We ran r2SCAN on r2SCAN+rVV10 geometries on a surface In atom (bonded to 5 O, and to O of the adsorbate; 0.9 Å below the adsorbate-free surface's top heavy atom; one of 2 alike) beside reacted HCOOH (split into CHO2 (on In) and H (on O)) on pristine bixbyite-type In<sub>2</sub>O<sub>3</sub>(111) (at a coverage of 0.56/nm²) (remark: other products may be lower) and found that its ground-state Bader charge of In is 1.97 e and its atoms-in-molecules (AIM) charge on In with the core vacancy present and its charge counted is 2.41 e.